Simulation summary

C18H28F6O6Zn (P-1, no. 2)
functional: r2SCAN + SOC
SOC-induced valence-band spin splitting: 0.00 meV
valence-band spin-splitting strength α_v: 0.00 eV Å
SOC-induced conduction-band spin splitting: 0.00 meV
spin-splitting strength α in the conduction band: 0.00 eV Å

Na2MoO6Se (P213, no. 198)
functional: r2SCAN + SOC
SOC-induced valence-band spin splitting: 15 meV
valence-band spin-splitting strength α_v: 0.09 eV Å
SOC-induced conduction-band spin splitting: 3 meV

InNaCl3 (R3, no. 146)
functional: r2SCAN + SOC
SOC-induced valence-band spin splitting: 2 meV
SOC-induced conduction-band spin splitting: 0.00 meV
spin-splitting strength α in the conduction band: 0.06 eV Å

Tl3Cu3Ta2S8 (C2)
functional: r2SCAN + SOC
SOC-induced valence-band spin splitting: 0.00 meV
SOC-induced conduction-band spin splitting: 50 meV
spin-splitting strength α in the conduction band: 0.59 eV Å

K2S3O6 (Pnma, no. 62)
functional: r2SCAN + SOC
SOC-induced valence-band spin splitting: 0.00 meV
valence-band spin-splitting strength α_v: 0.00 eV Å
SOC-induced conduction-band spin splitting: 0.00 meV
spin-splitting strength α in the conduction band: 0.00 eV Å

Ca7SBr12 (R-3, no. 148)
functional: r2SCAN + SOC
SOC-induced valence-band spin splitting: 0.00 meV
valence-band spin-splitting strength α_v: 0.00 eV Å
SOC-induced conduction-band spin splitting: 0.00 meV
spin-splitting strength α in the conduction band: 0.00 eV Å

VAgOF4 (P21/c, no. 14)
functional: r2SCAN + SOC
SOC-induced valence-band spin splitting: 0.00 meV
valence-band spin-splitting strength α_v: 0.00 eV Å
SOC-induced conduction-band spin splitting: 0.00 meV
spin-splitting strength α in the conduction band: 0.00 eV Å

Re2NaRbO8 (C2/m, no. 12)
functional: r2SCAN + SOC
SOC-induced valence-band spin splitting: 0.00 meV
valence-band spin-splitting strength α_v: 0.00 eV Å
SOC-induced conduction-band spin splitting: 0.00 meV
spin-splitting strength α in the conduction band: 0.00 eV Å